Simulation summary

| Compound | Symmetry | Case | Functional | Remark | Result |
|---|---|---|---|---|---|
| water-induced Ge–O bond scission in aqueous GeCl2(OH)-OGeH3 (a molecular model of GeO2) | - | 3 further explicit waters, in pure water, associative path | PBE0-D3(BJ)/SMD//B3LYP-D4 | this method missed its lab check | Gibbs energy of activation at 25 °C taken as the largest increase from the reactants or any preceding minimum 32.3 kJ mol⁻¹; common logarithm of the transition-state theory (TST) rate per bond per second in pure water at 25 °C 7.1 |
| 3C-SiC | F-43m | Be on C's site | HSE06 | a charge may not be stable | transition level ε(+/0) measured from the VBM 1.23 eV; transition level ε(+/0) measured down from the CBM 1.00 eV |
| dissociation of an isolated IrCl(PF3) molecule into Ir(PF3) and Cl⁻ upon capture of a free electron | - | - | CCSD(T)//ωB97X-D3(BJ) | not checked against measurements | thermodynamic energy threshold E_thr at 0 K -0.30 eV |
| Ti(0001) with a terrace F density of 0.8 per nm² | - | etch step *TiF2 + *F → TiF3(g) (the Ti is an adatom, and takes F from the terrace), 1.19 nm² cell | RPBE//r2SCAN+rVV10 | not checked against measurements; its electronic state is in doubt; r2SCAN+rVV10's magnetism here may be an artefact | ΔEr for forming the adsorbed products, before they desorb 0.53 eV |
| low-density a-InGaZnO4 model with ρ = 5.53 g·cm⁻³ | - | O atom (bonded to 1 Ga and 3 Zn; 3.91 Å from the defect) at interstitial H (charge +1; as a hydroxyl; nearest metals Ga at 2.3 Å, Zn at 2.6 Å, Zn at 2.9 Å, Zn at 3.6 Å and Zn at 3.6 Å) | HSE06 on r2SCAN geometries | such values missed their lab check; a learned potential made the glass; includes a lasting rearrangement of the glass | C_Q(¹⁷O) 1.91 MHz |
| CCHCHCHCHC(a) → CHCHCHCHC(a) + C(a) on the iridium (111) surface | - | - | rev-vdW-DF2 | this method missed its lab check | forward barrier Ea,fwd, referenced to the adsorbed reactant 1.95 eV |
| amorphous In-Ga-Zn-O (In:Ga:Zn = 2:1:3) | - | O atom (neighbours Zn at 1.92 Å (which has 4 O), Ga at 1.97 Å (5 O), In at 2.06 Å (5 O); 2.42 Å from the defect) at an O vacancy holding one H (charge -1; as H on metal; the missing O was bonded to 2 In and 2 Zn; nearest metals Zn at 1.9 Å, In at 1.9 Å, Zn at 2.3 Å, In at 2.6 Å and Zn at 3.7 Å) | LAK ΔSCF on r2SCAN geometries | not checked against measurements; a learned potential made the glass; it may ionize in a larger cell; metals trap two of the electrons, and in HSE06 such forms are almost never as stable as charge +1; without the cell's charged background, about 0.2 eV higher per unit of positive charge | O 1s binding energy relative to the average for oxygen in the defect-free film -0.83 eV |
| H/Co(0001) (θ = 1 ML, fcc hollows) | - | reaction SiMe3(NMe2) → C5H14NSi* + H* (by C-H scission; SiMe3(NMe2) = (dimethylamino)trimethylsilane), 0.84 nm² cell | optB88-vdW//r2SCAN+rVV10 | r2SCAN+rVV10 missed its lab check on barriers | activation energy from the adsorbed state 1.96 eV; TS energy relative to separated reactants 1.19 eV |
| gas-phase dissociative electron attachment e⁻ + Co(CO)(NO)(NCMe) → Co(CO)(NCMe) + NO⁻ | - | NCMe: acetonitrile | PBE0-D3(BJ)//ωB97X-D3(BJ) | not checked against measurements; the double hybrid and the other functionals disagree | thermodynamic energy threshold E_thr at 0 K 1.50 eV |
| a-Ga2O3 with interstitial O | - | at a site where it rests at charge 0 as a peroxide ion, with O bonded to Ga at 1.92 Å, Ga at 2.08 Å, and O bonded to Ga at 1.89 Å, Ga at 2.10 Å, Fermi level at the conduction band minimum, against ½O2 | HSE06 | a learned potential made the glass; not checked against measurements, and a related check on crystals missed; one site in one model; includes a lasting rearrangement of the glass | E_form, charge state -2 -2.00 eV |
| bare W(110) surface | - | reaction [C6H13S]* + MoCl5 → Cl* + [C6H13S]MoCl4 at a full inhibitor layer of hexanethiol (bound by HexSH → C6H13S* + ½ H2; 6.1 per nm²), less one molecule per cell,, 1.48 nm² cell, gas at 10 Pa | transition-state theory on r2SCAN+rVV10 | not checked against measurements; each molecule is taken to wait as the bound ion; from a constrained structure, not a true saddle; the adsorbed precursor is ionized, so this holds only at about one per cell; the reference layer relaxed to a lower form; the top may be a constrained point on the way into the layer; with estimated vibrations | log10 of the frequency factor for reaction of the adsorbed molecule in s⁻¹ at 400 °C 12.2; log k (base 10, k in s⁻¹) for the surface reaction from the adsorbed state at 400 °C 3.7 |
| SiFN(CH3)2 adsorbed on Si-terminated PtSi(011) (axes b < a < c) | - | - | r2SCAN+rVV10//rev-vdW-DF2 | the same calculation in rev-vdW-DF2 missed its lab check | formation energy, gas references CH4, NH3, SiH4, HF and H2 -1.07 eV |
| SiH3Cl adsorbed on hydroxylated anatase TiO2(001), with 4.7 terminal OH per nm² | - | coverage 0.78 per nm², intact | r2SCAN+rVV10 | partly dissociated, with a bond stretched by over 18%; the real surface's reconstruction is left out | substrate deformation energy E_def,sub 1.84 eV; adsorbate preparation energy 2.73 eV; adsorbate-slab interaction energy, excluding deformation energies -5.29 eV; change in nonlocal dispersion energy on adsorption -0.34 eV; ΔZPVE upon adsorption 0.07 eV; highest harmonic wavenumber of the adsorbate 2289 cm-1 |
| Rh4 cluster adsorbed on the bare WC(0001) surface with W termination | - | lowest form found, unreacted with the surface | RPBE | the same calculation in r2SCAN+rVV10 missed its lab check; a larger cell may hold a lower, longer shape | per-atom dissociation energy of the supported cluster into isolated adatoms 0.17 eV; dissociation energy for loss of one atom as an isolated adatom 0.26 eV; E_f/atom, referenced to the bulk metal -0.52 eV; per-atom atomization energy of the supported cluster, to free atoms and the bare surface 5.51 eV; splitting energy into 2-atom + 2-atom adsorbed clusters 0.64 eV |
| gas-phase reaction Ru(EtCp)Et(CO)2 + NH3 → Ru(EtCp)(NH2)(CO)2 + C2H6 | - | - | transition-state theory on r2SCAN-D4//PBE0-D3(BJ) | not checked against measurements; the barrier from the reactants' complex may be much higher | log10(k′/s⁻¹), with k′ the pseudo-first-order rate constant at 100 Pa co-reactant and 200 °C -20.0; log10(k′/s⁻¹), with k′ the pseudo-first-order rate constant at 100 Pa co-reactant and 300 °C -16.0; log10(k′/s⁻¹), with k′ the pseudo-first-order rate constant at 100 Pa co-reactant and 400 °C -13.2 |
| gaseous SiF2 | - | name: silicon difluoride | PBE0-D3(BJ)//ωB97X-D3(BJ) | - | vertical IP 11.04 eV; ionization energy (adiabatic) 10.61 eV |
| addition WOCl4(g) + H2O(g) → W(OH)2Cl4(g) | - | - | CCSD(T)//ωB97X-D3(BJ) | not checked against measurements; its basis overbinds saddles with such heavy atoms, so the barrier is probably too low | singlet TS enthalpy relative to isolated reactants (T = 298 K) 96.6 kJ mol⁻¹ |
| α-cristobalite SiO2(101) with 4.9 single silanols per nm² | - | reaction O-HfCl3* + H2 → O-HfHCl2* + HCl (co-reactant's ligand exchange; following O-H* + HfCl4 → O-HfCl3* + HCl; the grafted Hf is bonded to one O and one OH of the surface), 1.63 nm² cell | rev-vdW-DF2//r2SCAN+rVV10 | not checked against measurements | E_ads of the unreacted molecule (negative = bound) -0.08 eV; energy change on going from the separated reactants to the separated products 1.89 eV; reaction energy from separated reactants to adsorbed products, before desorption 1.49 eV; E_des of the gaseous product 0.41 eV |
| gas-phase reaction Ta(OtBu)5 + NH3 → Ta(NH2)(OtBu)4 + tBuOH | - | - | ωB97M-V//PBE0-D3(BJ) | not checked against measurements | ΔH_rxn at 298 K 44.1 kJ mol⁻¹; reaction Gibbs energy, ΔrG, at T = 298 K and p = 1 bar 33 kJ mol⁻¹; reaction Gibbs energy, ΔrG, at T = 500 K and p = 1 bar 23 kJ mol⁻¹; reaction Gibbs energy, ΔrG, at T = 700 K and p = 1 bar 12 kJ mol⁻¹ |
| HI adsorbed on the Al/Sc-terminated Al3Sc(111) surface | - | - | rev-vdW-DF2 | - | ΔZPVE on adsorption 0.02 eV; Bader charge on the adsorbate (net) -0.10 e; ΔΦ upon adsorption (1 adsorbate per 1.16 nm²) -0.27 eV; highest harmonic vibrational frequency of the adsorbate 1930 cm-1 |
| solid Rh(C7H9O2)3 (C7H9O2 has SMILES CC(=O)C1=C([O-])CCC1) | - | molecular crystal, space group P21/c, 4 formula units per primitive cell, hypothetical packing copied from the Al analogue | rev-vdW-DF2 | this method missed its lab check on differences between like compounds; this functional's sublimation energies depend on the pseudopotentials | electronic energy change on sublimation (no vibrational terms) 187.8 kJ mol⁻¹; ΔH_sub(298 K) estimated as ΔE_static − 2RT 182.9 kJ mol⁻¹; static sublimation energy without molecular relaxation 194.7 kJ mol⁻¹; molecular relaxation energy (gas-phase minimum minus isolated molecule at its crystal geometry) -6.8 kJ mol⁻¹ |
| the gas-phase dissociative electron attachment e⁻ + SeH(OEt) → SeH + OEt⁻ | - | - | B2GP-PLYP-D3(BJ)//ωB97X-D3(BJ) | not checked against measurements | thermodynamic energy threshold E_thr at 0 K 0.52 eV |
| the gas-phase dissociation NiH(dmap)⁺ → NiH⁺ + dmap | - | dmap: 1-dimethylamino-2-propoxo | ωB97M-V//ωB97X-D3(BJ) | not checked against measurements | D(0 K) 4.18 eV |
| reaction [Co(C2H3N3)(H2O)5]²⁺ + C2H3N3 ⇌ [Co(C2H3N3)2(H2O)4]²⁺ + H2O in aqueous solution | - | ligand, in any protonation state: 1,2,4-triazole | ωB97M-V/SMD//B3LYP-D4 with no outer waters | this method missed its lab check; the method's mean absolute error on like measurements is 8.1 log units | log10 of the association constant at 25 °C -0.6; ΔrG° at 25 °C 3.6 kJ mol⁻¹ |